hexagonal GdSi2 (gadolinium disilicide) (P6/mmm), (11-20) face
functional: r2SCAN meta-GGA
r2SCAN-calculated energy of nondissociative adsorption of H2: -0.17 eV